Computed values

Mn2O5P in C2/c, monoclinic was studied in r2SCAN+U, where its largest atomic moment equals 4.22 μB, its magnetisation equals 0.00 T and its lead of parallel spins over the best other order equals -32 meV per magnetic atom.

Within r2SCAN+rVV10, AlCd2SbSe2 in R3m, rhombohedral is found to have a volume of 28.6 Å³/atom.